Computed values

| Crystal | System | Method | Remark | Vertical level above valence band of Si (charge -2 to -1) [eV] | Relaxation energy after the vertical transition (charge -2 to -1) [eV] | Mass-weighted displacement ΔQ between the charge states (-1/-2) [amu^½ Å] |
|---|---|---|---|---|---|---|
| O vacancy near the interface of HfO2/SiO2 on the (110) surface of Si | 0.2 Å into the amorphous SiO2 from interface 1, the upper (110) face of Si against SiO2, at a site bonded to 2 Si | HSE06 | one site in one model; one charge is only metastable; not converged with the cell's size; this method missed its lab check | 0.99 | 0.34 | 2.9 |